Calculated properties

PET-MAD-S 1.6 (machine-learned potential) run on Pt (I4/mmm), gold on a lattice site, 1 in 32 finished: ΔE_sub = 0.25 eV
HSE06 run on ordered In0.875Ga0.125Se0.625S0.375, indium-site tin (site 1 of 7) in a sheet, 1 in 14 finished: ΔE_sub = 1.63 eV